DFT results

PET-OMAD-S (machine-learned potential) gives Sn3TiS4Se4 (Cm) an E_f of -0.6 eV atom⁻¹.
MS2 predicts that tantalum arsenide (I41md) has an E_f of -0.6 eV atom⁻¹.